Computed values

compound & space group & functional & mixing enthalpy with respect to I4/mmm Cs2SnBr4I2 and I4/mmm Cs2SnCl4I2 [meV atom⁻¹] \\
\hline
Cs2SnBr2Cl2I2 & Fmmm & LDA & 4.828 \\